Formula & Space group & System & Theory & Remark & Result \\
\hline
hydroxyl-terminated hexagonal La2O3(0001) with a surface OH density of 10.0 nm⁻² & - & band of the antisymmetric La-O stretch of O bonded to Hf and three La (mixed with the Hf-O stretch of OH bonded to Hf and two La; skeletal bend at La bonded to eight O; one mode per cell) at the reacting site after the step O-H* + HfCl4 → O-HfCl3* + HCl, supercell cross-section 1.2 nm² & rev-vdW-DF2 & not checked against measurements; one of several forms of this termination; the product may have lower forms & infrared intensity (per cell, field normal to the surface) 0.5 km/mol \\
(CH3)3CNH2* → (CH3)3CNH* + H* on Mo(110) precovered with 1.7 C6H6/nm² & - & cell cross-section 1.75 nm^2 & rev-vdW-DF2 & this method missed its lab check on clean surfaces' barriers; the clean surface's cell may differ in width & energy of the transition state less that on the clean surface, both relative to the gas 0.23 eV \\
one K atom on suspended single-layer 1H-MoSe2 with a vacancy cluster of one Mo plus its six nearest-neighbour Se atoms & - & at the saddle point for penetration through the sheet & r2SCAN+rVV10 & - & distance from the sheet's mid-plane 0.01 Å; Bader charge of K 0.72 e; Hirshfeld moment of K 0.00 μB; net spin moment 1 μB; shortest K-Mo distance 3.29 Å; deformation energy of the sheet 0.31 eV \\
reaction Ru(C6H6)(tmm)* → Ru(C6H6)* + tmm* on Ru(0001) precovered with 7.5 NH per nm² & - & 1.59 nm² cell, tmm: trimethylenemethane & rev-vdW-DF2 & this method missed its lab check on clean surfaces' barriers; the layer has a lower arrangement that the search missed; the barrier may be too high, as the path starts above the reactants' lowest state; the clean surface's value is doubtful; it binds differently on the clean surface & energy of the transition state less that on the clean surface, both relative to the gas 1.16 eV \\
hydroxylated α-cristobalite SiO2(101) (single silanols, 4.9 OH/nm²) & - & reaction O-H* + TiCp(OMe)3 → O-Ti(C5H5)(OMe)2* + MeOH (first ligand exchange), slab area 1.63 nm² per cell & r2SCAN+rVV10 & - & Hirshfeld charge of the reacting Ti atom (at the transition state) 0.92 e; highest occupied level of the slab (after the step, with any gaseous product gone, relative to vacuum) -6.35 eV; lowest unoccupied level of the slab (after the step, with any gaseous product gone, relative to vacuum) -2.30 eV; change in the cell's outward dipole (after the step, with any gaseous product gone, from the surface before the step) 0.75 e Å \\
clean Ir(111) & - & recoil ejection of Ir from the surface, 12.25 eV recoil of the topmost Ir atom (9 Ir-Ir bonds to the surface) at 25° to the outward normal, random open azimuth, 0.76 nm² supercell, 0 K, one trajectory & r2SCAN molecular dynamics & - & kinetic energy of the Ir along the normal (at 18.33 fs) 9.09 eV; kinetic energy of the Ir along the normal (at 34.98 fs) 8.18 eV; kinetic energy of the Ir along the normal (at 52.63 fs) 7.09 eV; kinetic energy of the Ir along the normal (at 71.57 fs) 5.59 eV; kinetic energy of the Ir along the normal (at 95.93 fs) 3.81 eV; kinetic energy of the Ir along the normal (at 123.13 fs) 2.37 eV \\
hydroxylated (-111) face of monoclinic-phase ZrO2 bearing 4.5 bridging OH groups per square nanometer & - & N atom (in C7H10NZr; bonded to 2 C and Zr, and to Zr of the surface) of the adsorbed product of the step O-Zr(C5H5)(NMe2)2* → O-Zr(C5H5)(NMeCH2)* + HNMe2 (earlier: ZrCp(NMe2)3 binds at O-H and loses NMe2 as HNMe2), adsorption density 0.75 nm⁻² & HSE06 ΔSCF on r2SCAN+rVV10 geometries & its lab check passed, but had no case like this; the product may have lower forms & core-level N 1s binding energy (from the vacuum level of the adsorbate-free surface, calibrated to one measured line) 402.30 eV \\
diamond-cubic Ge & Fd-3m & Bi on Ge's site next to P on Ge's site, at the measured lattice, charge 0, C3v symmetry & r2SCAN meta-GGA & - & mean distance from P to 3 Ge neighbours (for the defect's P, 64-site cell, one k-point) 2.360 Å; net spin moment 0 μB \\